DFT results

At the r²SCAN level, indium telluride (In3Te2) (R-3m) shows a ΔHf of -0.34 eV/atom.

At the GGA-PBEsol level, YRu2Zn3 intermetallic (P6/mmm) shows a ΔHf of -0.19 eV/atom.

At the HSE level, strontium lanthanum selenide (Sr3LaSe4) (Cmmm) (remark: doubtful: it includes the strain energy of another functional's geometry) shows a ΔHf of -2.21 eV/atom.

According to r²SCAN, Y4Pd3Pt intermetallic (P4/mmm) has a ΔHf of -1.02 eV/atom.

According to r²SCAN, Re3MoO12 (Pmmm) (remark: doubtful: two programs disagree under PBEsol) has a ΔHf of -1.77 eV/atom.

At the r²SCAN level, indium lead iodide (InPbI3) (Cmcm) shows a ΔHf of -0.81 eV/atom.

According to LDA, Zr4AsSe5 (C2/m) (remark: doubtful: it includes the strain energy of another functional's geometry) has a ΔHf of -1.36 eV/atom.

According to LDA, monosilane (SiH4) (I-43m) has a ΔHf of -0.04 eV/atom.

At the LDA level, Fe4IrGa5 (P4/mmm) shows a ΔHf of -0.23 eV/atom.

At the HSE level, Ti6CoGa2 intermetallic (P-62m) shows a ΔHf of -0.32 eV/atom.

According to r²SCAN+rVV10, calcium tin iodide (CaSnI4) (C2/m) has a ΔHf of -1.45 eV/atom.

According to PET-OMat-S (machine-learned potential), W2Ru7Co intermetallic (P3m1) has a ΔHf of 0.08 eV/atom.

According to GGA-PBEsol, Sc3Sn (Pm-3m) has a ΔHf of -0.47 eV/atom.

According to LDA, Fe3Co4Ga2 intermetallic (P-3m1) (remark: doubtful: it includes the strain energy of another functional's geometry) has a ΔHf of -0.18 eV/atom.

At the PBEsol+D3 level, Rb2CaF2I2 (I4/mmm) shows a ΔHf of -2.79 eV/atom.

According to r²SCAN-L, Y4STe5 (C2/m) (remark: doubtful: it includes the strain energy of another functional's geometry) has a ΔHf of -1.61 eV/atom.

At the MACE-MPA-0 (machine-learned potential) level, Ni2Cu7 intermetallic (Immm) shows a ΔHf of 0.01 eV/atom.

According to MACE-MPA-0 (machine-learned potential), VRuNiSi3 (Pmm2) has a ΔHf of -0.33 eV/atom.

According to WC, cesium silver rhodium fluoride (Cs2AgRhF6) (Fm-3m) has a ΔHf of -2.23 eV/atom.

According to PET-OMAD-S (machine-learned potential), In5AlN3Sb3 (P3m1) has a ΔHf of 0.10 eV/atom.

According to LDA, C20H12F2N4O4 (Cc) (remark: doubtful: it includes the strain energy of another functional's geometry) has a ΔHf of -0.31 eV/atom.

According to r²SCAN, Ru3AgCo3 intermetallic (R3m) (remark: doubtful) has a ΔHf of 0.29 eV/atom.

At the LAK level, Sb2Ga2SSe5 (P-3m1) (remark: doubtful: it includes the strain energy of another functional's geometry) shows a ΔHf of -0.28 eV/atom.

At the MS-B86bl level, molybdenum palladium silicide (MoPd5Si4) (P4/mmm) shows a ΔHf of -0.25 eV/atom.